First-principles data

(100)-oriented Pd₄Au₃Sn surface (#139), d_slab = 4.2 Å by PET-OMAD-S (machine-learned potential) -> surface energy σ 1.37 J/m2
chalcopyrite CdSnP₂ (#122), substitutional platinum on the tin site (PtSn), sublattice concentration 1/8 by DFT-PBEsol -> substitution energy E_sub 0.80 eV